Formula	Symmetry	Theory	Remark	Result
2H-AgFeO2	-	r2SCAN+U	-	ab-plane effective electron mass 2.2 m_e; c-axis electron effective mass 0.58 m_e
orthorhombic LaPdAl4	Cmcm	DFT-r2SCAN	-	reflectance (λ = 450 nm) 59 %; reflectance (λ = 550 nm) 60 %; reflectance (λ = 633 nm) 61 %; reflectance (λ = 650 nm) 61 %
tetragonal MgS	P42/mnm	r2SCAN + spin-orbit coupling	-	SOC-corrected r2SCAN band gap 4.07 eV
tetragonal MgPd15Sb4	P4/mmm	DFT-r2SCAN	-	CIE 1976 lightness 84; redness (a*) 0.00; colour coordinate b* 2; CIELAB chroma 2
Y5Al3	I4/mcm	DFT-r2SCAN	-	electronic DOS at the Fermi energy 0.69 per eV per atom
monoclinic K2CeCu2S4	C2/m	DFT-r2SCAN	-	average volume per atom 22.5 Å3/atom
orthorhombic ordered TlBr0.25Cl0.75	Pmmm	r2SCAN+rVV10	-	b-axis hole effective mass 0.26 m_e; hole eff. mass (a direction) 0.66 m_e; c-axis hole mass mh,c 1.1 m_e
ZrPdAl5	P4/mmm	DFT-r2SCAN	metallic, and in good metals electrons carry most of the heat	bulk-to-shear modulus ratio 1.80; longitudinal acoustic velocity 6.61 km s⁻¹; vt 3.73 km s⁻¹; average sound speed v_avg 4.15 km s⁻¹; characteristic Debye temperature Θ 480 K; minimal lattice thermal conductivity (k_min) 1.2 W/mK
orthorhombic Ag6ZnSn	Amm2	DFT-r2SCAN	-	absorption cross section per particle volume (C_abs/V) for a small sphere immersed in water, 400 to 700 nm 17 μm²/μm³; absorption cross section per particle volume (C_abs/V) for a small sphere immersed in water, 700 to 1350 nm 2.4 μm²/μm³
K2DyHoO4	P2/m	r2SCAN shifted to the HSE06 gap	-	index of refraction at 589 nm for light polarized perpendicular to the ab-plane 1.78; index of refraction along a at a wavelength of 589 nm 1.86; refractive index at 589 nm for light polarized along b 1.86
monoclinic C10H10N2O3	P21	r2SCAN+rVV10	-	electron m* at 6° relative to the a–b plane normal 3.3 m_e; electron effective mass along a direction 6° from [100] 5.5 m_e; electron effective mass along the b axis 10 m_e
orthorhombic BaSr2Ga4	Immm	DFT-r2SCAN	-	⟨q_Bader⟩(Ba) 1.21 e; ⟨q_Bader⟩(Sr) 1.31 e; ⟨q_Bader⟩(Ga) -0.96 e